Lu4Sc2IrO12 (P1) by r2SCAN meta-GGA (remark: doubtful) → electron effective mass 1.78 mₑ
monoclinic N1 Sb1 Se1 (P21/c) by TASK (remark: doubtful) → electron effective mass 0.66 mₑ
monoclinic Al1 Ga2 In1 S2 Te2 (Cm) by rev-vdW-DF2 → electron effective mass 0.15 mₑ
monoclinic Hf1 S8 Ti2 Zr1 (C2/m), sheet, 1L by TASK (remark: doubtful) → electron effective mass 0.52 mₑ
MgBeZn2Te4 (Pm) by GGA-PBEsol → electron effective mass 0.16 mₑ
orthorhombic Al2 In1 P1 Sb2 (Imm2) by optB86b-vdW (remark: doubtful) → electron effective mass 0.09 mₑ
ZrS2 (R-3m), sheet, 5 layers by optB86b-vdW → electron effective mass 0.47 mₑ
rhombohedral Bi1 Sb1 Se1 Te2 (R-3m), sheet, 2-layer slab by MS0 → electron effective mass 0.09 mₑ
tetragonal Al1 Ga1 Te5 (I-4) by r2SCAN meta-GGA → electron effective mass 0.43 mₑ
orthorhombic La1 Lu2 O6 Y1 (Pmn21) by OFR2 (remark: doubtful) → electron effective mass 4.71 mₑ
rhombohedral I1 Li2 O6 Y1 (R-3) by DFT-LDA → electron effective mass 1.02 mₑ
triclinic I2 Pd1 Se6 (P-1) by EV93 (remark: doubtful) → electron effective mass 0.78 mₑ
YGaI4 (C2/m) by HSE06 hybrid DFT (remark: doubtful) → electron effective mass 0.82 mₑ
rhombohedral Cs1 La1 Te2 (R-3m) by BEEF-vdW → electron effective mass 0.66 mₑ
cubic Po1 Ra1 (Fm-3m) by GGA-PBEsol → electron effective mass 0.12 mₑ
tetragonal ordered Mg0.5Hg0.5Te (I-42d) by GGA-PBEsol → electron effective mass 0.08 mₑ
monoclinic S4 Te1 Zr1 (P2/m) by optB86b-vdW (remark: doubtful) → electron effective mass 0.30 mₑ
Pd5O8 (F-43m) by DFT-LDA (remark: doubtful: the gap is so narrow that the bands may be inverted) → electron effective mass 0.98 mₑ
Mg2HgZnTe4 (P3m1) by GGA-PBEsol → electron effective mass 0.07 mₑ
monoclinic Cu2 S3 Se1 Si1 Zn1 (Cm) by HSE06 hybrid DFT → electron effective mass 0.22 mₑ
C14N2H6SeS (P1) by rVV10 → electron effective mass 0.47 mₑ
orthorhombic I2 Nb5 Se24 Ta1 (Cccm) by r2SCAN meta-GGA → electron effective mass 0.51 mₑ
tetragonal Ga2 Si1 Te1 (I-42d) by HSE06 hybrid DFT (remark: doubtful) → electron effective mass 0.17 mₑ
monoclinic Br4 Cl2 Te1 Tl2 (C2/m) by GGA-PBEsol → electron effective mass 0.47 mₑ
tetragonal Br1 Cl1 In2 O8 Sb4 (I4/mmm) by GGA-PBEsol → electron effective mass 0.25 mₑ
monoclinic F8 Sn2 Zr1 (C2/m) by DFT-LDA (remark: doubtful) → electron effective mass 1.21 mₑ
orthorhombic Cs2 Pd1 Se2 (Pbam) by r2SCAN+D3(BJ) → electron effective mass 0.78 mₑ
Ca4ZnO5 (I4) by DFT-LDA → electron effective mass 0.40 mₑ
Cd3Hg2S5 (Imm2) by GGA-PBEsol (remark: doubtful: the gap is so narrow that the bands may be inverted) → electron effective mass 0.04 mₑ
triclinic O5 Sb1 Sr1 V1 (P-1) by r2SCAN meta-GGA → electron effective mass 2.51 mₑ
monoclinic K2 Li4 Lu1 Sb4 Sc1 (C2/m) by r2SCAN meta-GGA (remark: doubtful) → electron effective mass 0.57 mₑ
orthorhombic Cu1 S3 Sc1 Sn1 (Cmc21) by GGA-PBEsol (remark: doubtful) → electron effective mass 0.75 mₑ